Formula, Symmetry, Case, Theory, Remark, Result
"fully OH-functionalized Si(111), one OH per top-layer atom", -, "Mo atom (in Cl2MoO2; bonded to 2 O and 2 Cl, and to 2 O of the surface) of reacted MoO2Cl2 (split into Cl2MoO (on O) and O (on Si)), at a coverage of 0.87/nm²", r2SCAN on r2SCAN+rVV10 geometries, "an idealized termination; other products may be lower; less sure, as electrons probably drifted into a level that the hole pulls down", "Bader charge of Mo (with the core hole, counting its charge) 1.90 e; adsorbate's gain of Bader electrons with the core hole (which overstates the charge transfer) 0.40"
molybdenite (molybdenum(IV) sulfide), P6_3/mmc, "interstitial H atom adjacent to a Se-for-S substitution, 2H polytype, at the measured lattice, charge -1, atom: Mo with 5 S at 2.40 Å and 1 Se at 2.53 Å, 2.5 Å from the defect", DFT (r2SCAN), -, Bader charge of Mo (ground state) 1.19 e; change in the Bader charge of Mo (from the perfect crystal) -0.05 e
bare InP(110) surface, -, "Mo atom (bonded to 6 F, and to P of the surface) of intact adsorbed MoF6, at a coverage of 0.68/nm²", r2SCAN on r2SCAN+rVV10 geometries, "less sure, as electrons probably drifted into a level that the hole pulls down", "Bader charge of Mo (with the core hole, counting its charge) 2.51 e; adsorbate's gain of Bader electrons with the core hole (which overstates the charge transfer) 1.02"
clean Mo(110), -, "surface Mo atom (bonded to 10 Mo, and to O of the adsorbate; 0.1 Å above the adsorbate-free surface's top heavy atom) beside reacted WOCl4 (split into Cl3OW (on Mo) and Cl (on Mo)), at a coverage of 0.89/nm²", r2SCAN on r2SCAN+rVV10 geometries, other products may be lower, "Bader charge of Mo (ground state) 0.39 e; Bader charge of Mo (with the core hole, counting its charge) -0.07 e"
an extra Mo atom in amorphous GeO2, -, "charge 0, mean over cells", DFT (r2SCAN), a learned potential made the glass; a saddle is unconfirmed, Bader charge of Mo (at the transition state of migration) 2.19 e; net spin moment (at the transition state of migration) 2 μB
"Si0.5Ge0.5(100)-(2×1), with one Cl on each dimer atom", -, "Mo atom (in Cl2MoO2; bonded to 2 O and 2 Cl, and to Cl of the surface) of reacted MoO2Cl2 (turned into Cl3MoO2 (with Cl from the slab, on Si)), coverage 0.82 per nm²", r2SCAN on r2SCAN+rVV10 geometries, "one random arrangement of the alloy; other products may be lower; less sure, as electrons probably drifted into a level that the hole pulls down", "Bader charge of Mo (with the core hole, counting its charge) 2.02 e; adsorbate's gain of Bader electrons with the core hole (which overstates the charge transfer) 0.84"
ruthenium monosilicide, Pm-3m, "Mo diffusion via vacancies, substitutional on the Ru site, paired with V_Ru", DFT (r2SCAN), -, Bader charge of Mo (at the transition state) 0.05 e; magnetic moment of Mo (at the transition state) 0 μB; relaxation volume (at the transition state) 4.6 Å³; shortest Mo-Si distance (at the transition state) 2.49 Å; shortest Mo-Ru distance (at the transition state) 2.94 Å
bare (111) surface of cubic bixbyite In2O3, -, "Mo atom (in F5Mo; bonded to 5 F, and to O of the surface) of reacted MoF6 (split into F5MoO (with O from the slab, on In) and F (on In)), at a coverage of 0.56/nm²", r2SCAN on r2SCAN+rVV10 geometries, other products may be lower, Bader charge of Mo (ground state) 3.03 e